When a 2D sheet of MoSnS2Te2 (fixed MoReS2Te2 cell) is calculated with r2SCAN+rVV10 (remark: doubtful), the work function is 4.56 eV.

We ran GGA-PBE on a 2D sheet of C (biaxially strained in plane by +1.2%) (remark: doubtful) and found that its work function is 4.34 eV.

We ran LAK on a sheet of RuNiF6 (remark: not the ground state) and found that its work function is 7.18 eV.

When a 2D sheet of iron chromium oxide (FeCrO4) (uniaxial strain εyy = +3%, y in-plane and ⊥ shortest lattice vector) is calculated with GGA-PBE, the work function is 7.01 eV.

We ran GGA-PBEsol on a 2D sheet of zirconium tin selenide (ZrSnSe4) (uniaxial strain of +2% in the sheet plane, transverse to the shortest primitive vector, no Poisson relaxation) and found that its work function is 5.85 eV.

When a 2D sheet of TaSnS3Se (biaxially strained in plane by -1%) is calculated with DFT-LDA, the work function is 5.54 eV.

We ran HSEsol on a 2D sheet of Sn2S3Se (fixed Mo2S3Se cell) (remark: doubtful: this k-mesh is coarse for a metal) and found that its work function is 5.42 eV.

When a 2D sheet of tantalum oxide (TaO2) is calculated with r²SCAN, the work function is 6.93 eV.

When a 2D sheet of HfSnSe2Te2 is calculated with GGA-PBEsol (remark: doubtful), the work function is 5.48 eV.

We ran optB88-vdW on a 2D sheet of HfSeTe (biaxially strained in plane by +1.2%) and found that its work function is 5.04 eV.

We ran GGA-PBE on a sheet of TiMoSe2Te2 (on the lattice of WMoSe2Te2) and found that its work function is 4.53 eV.

We ran GGA-PBEsol on a 2D sheet of Au2AlGaSe2Te2 (fixed In2AlGaSe2Te2 cell) (remark: doubtful) and found that its work function is 4.94 eV.

We ran GGA-PBEsol on a 2D sheet of tantalum niobium oxide (TaNb2O6) and found that its work function is 5.37 eV.

We ran GGA-PBEsol on a 2D sheet of hafnium tin selenide (HfSnSe4) (biaxially strained in plane by +1%) and found that its work function is 5.87 eV.

We ran MS2 on a 2D sheet of Mo2ReS3Se3 (biaxially strained in plane by +2%) (remark: doubtful) and found that its work function is 4.28 eV.

When a 2D sheet of WVS2Te2 (biaxially strained in plane by +3%) is calculated with GGA-PBEsol (remark: doubtful), the work function is 4.87 eV.

We ran GGA-PBE on a 2D sheet of iron bromide (FeBr2) (biaxially strained in plane by +4%) and found that its work function is 5.28 eV.

We ran GGA-PBEsol on a 2D sheet of nickel selenide (NiSe) (biaxially strained in plane by +1%) and found that its work function is 4.56 eV.

We ran GGA-PBEsol on a sheet of SnGeTe4 and found that its work function is 4.99 eV.

We ran DFT-LDA on a 2D sheet of GeSb2Se4 (remark: doubtful) and found that its work function is 5.86 eV.

We ran GGA-PBE on a 2D sheet of SbVS4 (fixed SbVSe4 cell) and found that its work function is 5.97 eV.

We ran GGA-PBE on a 2D sheet of Ti4SeS7 (uniaxial strain εxx = -0.75%, x ∥ shortest lattice vector) and found that its work function is 5.61 eV.

When a 2D sheet of V3GeSe8 is calculated with GGA-PBE, the work function is 5.24 eV.

We ran GGA-PBE on a 2D sheet of TeMoO6 (biaxially strained in plane by +3%) (remark: doubtful) and found that its work function is 8.49 eV.